Simulation summary

With r²SCAN+U, we obtain for NiFeO₅P (Pnma) a largest atom-resolved magnetic moment of 3.90 μB, a magnetisation μ0M of 0.00 T and an energetic preference for ferromagnetism over the lowest-lying alternative ordering of -69 meV per magnetic atom. Calculations on potassium tetrachlorochromate(II) (P4/mmm) with r²SCAN+U+rVV10 yield a largest atom-resolved magnetic moment of 3.35 μB, a magnetisation μ0M of 0.00 T and an energetic preference for ferromagnetism over the lowest-lying alternative ordering of -28 meV per magnetic atom. With r²SCAN, we obtain for Sr2NiMnO5 (P4/mmm) a largest atom-resolved magnetic moment of 2.39 μB and a magnetisation μ0M of 0.00 T. Calculations on Bi₂Mn₂Sr (P3̄m1) with r²SCAN yield a largest atom-resolved magnetic moment of 4.35 μB, a magnetisation μ0M of 0.00 T and an energetic preference for ferromagnetism over the lowest-lying alternative ordering of -194.3 meV per magnetic atom.